amorphous silicon oxycarbide with 9% C and no H (modelled as Si42C10O64), reaction Si-O + HCl → Si-Cl + H-O of one molecule with one Si-O bond, at one 1.68 Å bond picked for a low product, with the attacked Si bonded to 3 O and 1 C, and the leaving O to 2 Si at an angle of 125° to the bond / r²SCAN+rVV10 (remark: the glass is a bond-switching model) / ΔZPE of the pre-reaction complex (vs. free molecule + bare glass) 0.04 eV / ZPE(TS) − ZPE(free gas) − ZPE(empty glass) 0.01 eV / ZPE-corrected minus uncorrected reaction energy (both measured from the free gas and the empty glass) 0.15 eV
low-k organosilicate glass (SiCOH) with a 1:3 CH3:Si ratio (Si$_{30}$C$_{10}$O$_{55}$H$_{30}$ supercell), reaction Si-CH3 + HF → Si-F + CH4 of one molecule with one Si-CH3 bond, single site chosen for a low-energy product: bond length 1.83 Å, Si under attack with 3 O and 1 C neighbors, departing C with 3 H and 1 Si neighbors and angles to the bond of 110°, 111° and 112° / r²SCAN+rVV10 (remark: the glass is a bond-switching model) / ΔZPE of the pre-reaction complex (vs. free molecule + bare glass) 0.09 eV / ZPE(TS) − ZPE(free gas) − ZPE(empty glass) -0.03 eV / ΔZPE of reaction (free gas + empty glass → reacted glass + gas-phase by-product) 0.03 eV
hydrogenated amorphous silicon carbide (SiC:H) with 42% H (modelled as Si40C44H60), reaction Si-H + HCl → Si-Cl + H2 of one molecule with one Si-H bond, at one 1.48 Å bond picked as typical, with the attacked Si bonded to H at 1.48, C at 1.85, C at 1.87 and C at 1.89 Å, and the leaving H to 1 Si / r²SCAN+rVV10 (remark: the glass is a bond-switching model) / ΔZPE of the pre-reaction complex (vs. free molecule + bare glass) 0.05 eV / ZPE(TS) − ZPE(free gas) − ZPE(empty glass) 0.05 eV / ΔZPE of reaction (free gas + empty glass → reacted glass + gas-phase by-product) -0.10 eV
amorphous SiBCN with 8% H (modelled as Si28B24N54C8H10), reaction Si-N + HF → Si-F + H-N of one molecule with one Si-N bond, at one 1.8 Å bond picked for a low transition state, with the attacked Si bonded to 3 N and 1 C, and the leaving N to 3 Si at angles of 100° and 107° to the bond / r²SCAN+rVV10 (remark: the glass is a bond-switching model; this glass's gap and easiest reactions may be those of defects) / ΔZPE of the pre-reaction complex (vs. free molecule + bare glass) 0.05 eV
non-crystalline SiCN hydrogenated to 39 at.% H (cell formula Si$_{36}$N$_{22}$C$_{28}$H$_{54}$), reaction Si-N + H2S → Si-SH + H-N of one molecule with one Si-N bond, at one 1.79 Å bond selected for low product energy, attacked Si coordinated by 4 N, leaving N by 3 Si, Si–N–Si angles of 112° and 127° to the breaking bond / r²SCAN+rVV10 (remark: the glass is a bond-switching model) / ΔZPE of the pre-reaction complex (vs. free molecule + bare glass) 0.05 eV / ZPE(TS) − ZPE(free gas) − ZPE(empty glass) 0.01 eV / ZPE-corrected minus uncorrected reaction energy (both measured from the free gas and the empty glass) 0.16 eV
amorphous SiO2, reaction Si-O + HBr → Si-Br + H-O of one molecule with one Si-O bond, at one 1.63 Å bond picked for a low transition state, with the attacked Si bonded to 4 O, and the leaving O to 2 Si at an angle of 122° to the bond / r²SCAN+rVV10 (remark: a learned potential made the glass) / ΔZPE of the pre-reaction complex (vs. free molecule + bare glass) 0.02 eV / ZPE-corrected minus uncorrected reaction energy (both measured from the free gas and the empty glass) 0.12 eV
porous organosilicate glass (SiCOH) with a CH3:Si ratio of 2:3 (Si$_{27}$C$_{18}$O$_{45}$H$_{54}$ model), reaction Si-O + H2 → Si-H + H-O of one molecule with one Si-O bond, attack at the Si of one SiO3C1 unit, 1.62 Å bond taken as typical, leaving O shared by 2 Si with a bridging angle of 139° / r²SCAN+rVV10 (remark: the glass is a bond-switching model) / ΔZPE of the pre-reaction complex (vs. free molecule + bare glass) 0.03 eV / ZPE(TS) − ZPE(free gas) − ZPE(empty glass) 0.13 eV / ZPE-corrected minus uncorrected reaction energy (both measured from the free gas and the empty glass) 0.24 eV
organosilicate glass (SiCOH) with one methyl group to each Si (modelled as Si22C22O33H66), reaction Si-O + HBr → Si-Br + H-O of one molecule with one Si-O bond, at one 1.63 Å bond picked as typical, with the attacked Si bonded to 3 O and 1 C, and the leaving O to 2 Si at an angle of 148° to the bond / r²SCAN+rVV10 (remark: the glass is a bond-switching model) / ΔZPE of the pre-reaction complex (vs. free molecule + bare glass) 0.05 eV / ZPE-corrected minus uncorrected reaction energy (both measured from the free gas and the empty glass) 0.13 eV
amorphous LaAlO3, reaction La-O + NH3 → La-NH2 + H-O of one molecule with one La-O bond, at one 2.28 Å bond picked for a low transition state, with the attacked La bonded to 6 O, and the leaving O to 3 La at angles of 103° and 114° to the bond / r²SCAN+rVV10 (remark: a learned potential made the glass; other bonds change too) / ΔZPE of the pre-reaction complex (vs. free molecule + bare glass) 0.17 eV
B- and P-doped silica glass with B:P:Si = 3:2:14 (simulated as Si$_{28}$B$_{6}$P$_{4}$O$_{75}$), reaction P=O + H2O → P(OH)-OH of one molecule with one P=O bond, one reacting P=O bond (1.46 Å, chosen for a low TS), attacked P center bonded to 4 O in all, the bond's O to 1 P / r²SCAN+rVV10 (remark: the glass is a bond-switching model) / ΔZPE of the pre-reaction complex (vs. free molecule + bare glass) 0.12 eV
amorphous Si$_{2}$N$_{2}$O network, reaction Si-N + HF → Si-F + H-N of one molecule with one Si-N bond, attack on Si bonded to 4 N, cleaving one typical 1.75 Å bond to N that links 3 Si, at 109° and 121° to that bond / r²SCAN+rVV10 (remark: a learned potential made the glass) / ΔZPE of the pre-reaction complex (vs. free molecule + bare glass) 0.08 eV
P2O5-SiO2 glass with an atomic ratio Si:P of 8:1 (model composition Si$_{32}$P$_{4}$O$_{74}$), reaction P=O + HF → P(F)-OH of one molecule with one P=O bond, one reacting P=O bond (1.45 Å, chosen for a low TS), attacked P center bonded to 4 O in all, the bond's O to 1 P / r²SCAN+rVV10 (remark: the glass is a bond-switching model) / ΔZPE of the pre-reaction complex (vs. free molecule + bare glass) 0.07 eV / ZPE-corrected minus uncorrected reaction energy (both measured from the free gas and the empty glass) 0.13 eV
amorphous SiO$_{2}$ (OH/Si = 1/6, modeled as Si$_{36}$O$_{75}$H$_{6}$), reaction Si-O + H2 → Si-H + H-O of one molecule with one Si-O bond, one bond chosen as representative, 1.62 Å long, coordination 4 O at the attacked Si and 2 Si at the leaving O, angle at that O 131° / r²SCAN+rVV10 (remark: the glass is a bond-switching model) / ΔZPE of the pre-reaction complex (vs. free molecule + bare glass) 0.15 eV / ZPE(TS) − ZPE(free gas) − ZPE(empty glass) 0.14 eV / ZPE-corrected minus uncorrected reaction energy (both measured from the free gas and the empty glass) 0.26 eV
carbon-bridged OSG (SiCOH) with bridging CH$_{2}$:O = 1:3 (model Si$_{32}$C$_{16}$O$_{48}$H$_{32}$), reaction Si-C + NH3 → Si-NH2 + H-C of one molecule with one Si-C bond, scission of a representative 1.87 Å bond, with 2 O and 2 C around the attacked silicon and 2 H and 2 Si around the leaving carbon, whose other bonds lie 108°, 108° and 120° from it / r²SCAN+rVV10 (remark: the glass is a bond-switching model) / ΔZPE of the pre-reaction complex (vs. free molecule + bare glass) 0.08 eV / ZPE(TS) − ZPE(free gas) − ZPE(empty glass) -0.03 eV / ZPE-corrected minus uncorrected reaction energy (both measured from the free gas and the empty glass) 0.10 eV
amorphous HfAl$_{2}$O$_{5}$ network, reaction Hf-O + H2O → Hf-OH + H-O of one molecule with one Hf-O bond, one representative bond of length 2 Å between the attacked Hf (bound to 7 O) and the departing O (bound to 1 Al and 2 Hf, at 103° and 121° to the bond) / r²SCAN+rVV10 (remark: a learned potential made the glass) / ΔZPE of the pre-reaction complex (vs. free molecule + bare glass) 0.13 eV
SiOCN (amorphous, 11 at% H, model formula Si$_{40}$O$_{40}$N$_{18}$C$_{10}$H$_{14}$), reaction Si-C + NH3 → Si-NH2 + H-C of one molecule with one Si-C bond, attack on one representative Si center with 2 O, 1 N and 1 C neighbors, breaking its 1.88 Å bond to C with 2 H and 2 Si neighbors at 106°, 106° and 129° to that bond / r²SCAN+rVV10 (remark: the glass is a bond-switching model) / ΔZPE of the pre-reaction complex (vs. free molecule + bare glass) 0.09 eV / ZPE(TS) − ZPE(free gas) − ZPE(empty glass) -0.02 eV / ZPE-corrected minus uncorrected reaction energy (both measured from the free gas and the empty glass) 0.17 eV
amorphous Hf$_{2}$Si$_{2}$O$_{5}$N$_{2}$ network, reaction Hf-N + H2O → Hf-OH + H-N of one molecule with one Hf-N bond, at one 2.08 Å bond picked for a low transition state and for a low product, with the attacked Hf bonded to 3 N and 2 O, and the leaving N to 1 Si and 2 Hf at angles of 97° and 117° to the bond / r²SCAN+rVV10 (remark: a learned potential made the glass; other bonds change too) / ΔZPE of the pre-reaction complex (vs. free molecule + bare glass) 0.11 eV
7 at.% F-doped silica glass (SiOF) modeled as Si$_{36}$F$_{8}$O$_{68}$, reaction Si-F + HCl → Si-Cl + HF of one molecule with one Si-F bond, evaluated at one typical 1.58 Å bond, with the attacked Si centre forming one Si–F bond (1.58 Å) and three Si–O bonds (1.60, 1.60, 1.62 Å), and the displaced F linked to 1 Si / r²SCAN+rVV10 (remark: the glass is a bond-switching model) / ΔZPE of the pre-reaction complex (vs. free molecule + bare glass) 0.04 eV / ZPE(TS) − ZPE(free gas) − ZPE(empty glass) 0.01 eV / ΔZPE of reaction (free gas + empty glass → reacted glass + gas-phase by-product) 0.03 eV
amorphous Si$_{4}$O$_{5}$N$_{2}$ network, reaction Si-N + H2O → Si-OH + H-N of one molecule with one Si-N bond, for a single 1.75 Å bond selected for its low transition-state energy, attacked Si coordinated by 2 O and 2 N, leaving N by 3 Si at 115° and 129° to that bond / r²SCAN+rVV10 (remark: a learned potential made the glass) / ΔZPE of the pre-reaction complex (vs. free molecule + bare glass) 0.12 eV
amorphous Si$_{30}$B$_{8}$O$_{72}$ (borosilicate glass, 4 B : 15 Si), reaction Si-O + H2O → Si-OH + H-O of one molecule with one Si-O bond, one bond chosen as representative, 1.62 Å long, coordination 4 O at the attacked Si and 2 Si at the leaving O, angle at that O 136° / r²SCAN+rVV10 (remark: the glass is a bond-switching model) / ΔZPE of the pre-reaction complex (vs. free molecule + bare glass) 0.10 eV / ZPE-corrected minus uncorrected reaction energy (both measured from the free gas and the empty glass) 0.08 eV
amorphous ZrSiO$_{4}$ network, reaction Si-O + H2O → Si-OH + H-O of one molecule with one Si-O bond, attack on Si with 4 O ligands, at one bond of length 1.67 Å selected for a low TS, leaving O attached to 1 Si and 2 Zr at 98° and 105° relative to the bond / r²SCAN+rVV10 (remark: a learned potential made the glass; other bonds change too) / ΔZPE of the pre-reaction complex (vs. free molecule + bare glass) 0.13 eV
SiOₓ (amorphous, x = 1.75, cell formula Si$_{40}$O$_{70}$), reaction Si-O + HF → Si-F + H-O of one molecule with one Si-O bond, one bond chosen as representative, 1.62 Å long, coordination 4 O at the attacked Si and 2 Si at the leaving O, angle at that O 125° / r²SCAN+rVV10 (remark: the glass is a bond-switching model) / ΔZPE of the pre-reaction complex (vs. free molecule + bare glass) 0.07 eV